| crystal | space group | functional | result |
|---|---|---|---|
| Hf4PdAl | I422 | r²SCAN+rVV10 | mean atomic volume 19.6 A^3/atom |
| MgHf₃N₄ | Pm3̄m | DFT (r2SCAN) | transparency bandwidth above the lowest plasmon energy 1.01 eV; spectral width of the hyperbolic region 0.00 eV; chroma 41; L* value 75; CIE a* -13; CIELAB b* 38 |